DFT results

DD-r²SCAN predicts that an O vacancy (V$_{\mathrm{O}}$) in sinoite (disilicon dinitride oxide) (net spin 0 μB at charge 0 and 1 μB at charge -1) has an acceptor ionization energy (0/-) of 6.68 eV and an acceptor level (0/-) below E$_c$ of 1.37 eV.
HSE06 predicts that Ti on Hf's site next to interstitial F in monoclinic HfO2 (space group P21/c) (in its lowest form at each charge) (remark: the supercell may bias an open shell's anisotropy; it may have changed its form; not checked against measurements) has a CTL (-1/-2) referenced to the valence band edge, +2% in-plane biaxial strain on (001) of 3.764 eV.
r²SCAN+rVV10 with spin–orbit coupling gives Se_N in free-standing monolayer h-BN (remark: the conduction band edge is a weakly bound state; such values missed their lab check) a donor ionization energy (+/0) of 2.71 eV and an acceptor level (0/-) below E$_c$ of 1.22 eV.
PBEsol on HSE06 geometries predicts that Cr on Ga's site in InGaZnO4 (space group P2/m) (Ga and Zn ordered in rows, charge +2, spin 1/2, about Cs symmetry, nucleus: Zn with 4 O at 1.95 to 2.02 Å, 3.31 Å from the atom with the most spin, mean of 2 alike) (remark: the isotropic part lacks core polarization) has a ⁶⁷Zn Fermi contact parameter a of 5.32 MHz and a ⁶⁷Zn anisotropic hyperfine constant b (A∥ = a + 2b) of 0.26 MHz.
r2SCAN gives H_i defect in amorphous Ga-Zn oxide, cation ratio Ga:Zn = 2:1 (charge -1, with H bonded to Ga at 1.63 Å, Zn at 1.76 Å, and 2.52 Å from the nearest O) (remark: a learned potential made the glass; this method's wavenumbers just missed their lab check) a harmonic ν$_{max}$ of H of 1798 1/cm and a Bader charge on H of -0.47 e.
r2SCAN gives H-doped Σ5 (210)[001] symmetric tilt grain boundary of bcc Mo (one solute atom per 0.89 nm²) (remark: only its sign was checked against measurements) a ΔW$_{sep}$ per solute atom (Rice-Wang), solute at the most stable site of either fracture surface, negative for embrittlement of -0.72 eV and a change in work of separation per unit area (solute at its most stable site on either fracture surface) of -0.13 J m-2.
r²SCAN ΔSCF on r²SCAN+rVV10 geometries predicts that an F atom (bonded to Si) of intact adsorbed SiF4 on amorphous Al2O3 with 7.2 F per nm² (coverage 0.90 per nm²) (remark: not checked against measurements; one small patch, and a learned potential made the glass; the surface is metastable, as it has a lower form; at best metastable, as a reacted form is lower; a bond of the surface opens) has a F 1s XPS chemical shift referenced to the F atom bonded to Si in the free SiF$_4$ molecule of -1.25 eV, an initial-state contribution to the fluorine 1s chemical shift from fluorine bonded to silicon in SiF$_4$ vapour of -0.12 eV and a screening contribution to the F 1s binding energy shift with respect to F bound to Si in gaseous SiF$_4$ of -1.13 eV.
transition-state theory on HSE06-D3(BJ)//r²SCAN+rVV10 gives the reaction N-H* + SiMe3(NMe2) → N-SiMe3* + HNMe2 (SiMe3(NMe2) = (dimethylamino)trimethylsilane) on β-Si3N4(0001) with 6.0 Si-H and 6.0 NH per nm² (1.50 nm² cell, gas at 10 Pa) (remark: r2SCAN+rVV10 missed its lab check on sticking probabilities) a log10 of net reaction events per site per second at 150 °C, disregarding competing reactions of -23.4, a log10 of net reaction events per site per second at 250 °C, disregarding competing reactions of -19.9, a log10 of net reaction events per site per second at 350 °C, disregarding competing reactions of -17.5 and a log10 of net reaction events per site per second at 450 °C, disregarding competing reactions of -15.7.
B2GP-PLYP-D3(BJ)//ωB97X-D3(BJ) predicts that the gas-phase EI fragmentation pathway RuO$_2$ + e⁻ → RuO + O⁺ + 2e⁻ (remark: not checked against measurements) has a thermodynamic threshold (T = 0 K) of 19.22 eV.
harmonic transition-state theory on r²SCAN+rVV10//rev-vdW-DF2 gives C–N bond scission of adsorbed CN to C* and N* on Cu(111) (remark: the same calculation in rev-vdW-DF2 missed its lab check on barriers; the surface itself rearranges) a log₁₀ of the forward rate constant k$_f$ (s⁻¹) at 200 °C of -28.3, a log₁₀ of the forward rate constant k$_f$ (s⁻¹) at 300 °C of -21.4 and a log₁₀ of the forward rate constant k$_f$ (s⁻¹) at 400 °C of -16.5.
RPBE-D3//r²SCAN+rVV10 gives CoCp(CO)2 adsorbed on Si(100)-(2×1), with one NH2 and one H on each dimer, and every NH2 on the same side of the row (coverage 0.85 per nm², intact) (remark: not checked against measurements) an adsorption energy (negative if bound) of -0.59 eV.
HSE06 gives tetragonal (P42/nmc) ZrO2 with Ti on 18.8% of the cation sites (stress-free, one quasi-random Zr26Ti6O64 cell) (remark: the same calculation in r2SCAN+rVV10 missed its lab check; the tetragonal cell is distorted, and is tetragonal only on average) an average clamped static dielectric constant of 31.7, a lowest principal static dielectric constant at constant strain of 19.3, an intermediate principal value of the clamped static dielectric tensor of 36.2 and a largest principal static dielectric constant at fixed strain of 39.5.
PBEsol predicts that the Ir vacancy on fcc Ir(111) (ideal cut) (remark: the same calculation in r2SCAN missed its lab check on pure metals' adatoms) has a migration energy barrier of 2.32 eV and an activation energy of diffusion, formation plus migration of 4.06 eV.
r²SCAN+rVV10 gives antipolar orthorhombic (Pbca) HfO2 with uncompensated vacancies on 1.56% of the O sites (clamped to the polar phase's (111) plane at +2% biaxial strain, in its own lowest orientation, Hf32O63 cell) an average volume per cation of 33.67 Å3 and a mean in-plane stress (tensile positive) of 8.5 GPa.
rev-vdW-DF2//r²SCAN+rVV10 gives MeOH adsorbed on hydroxylated bixbyite In2O3(111), with 3.4 bridging OH per nm² (coverage 0.56 per nm², intact) (remark: not checked against measurements) an adsorption energy (negative if bound) of -1.04 eV.
ωB97M-V//ωB97X-D3(BJ) gives the gas-phase reaction C$_2$F$_3$I⁻ → C$_2$F$_3$⁻ + I (parent molecule: trifluoroiodoethylene) (remark: not checked against measurements) a D(0 K) of 1.42 eV.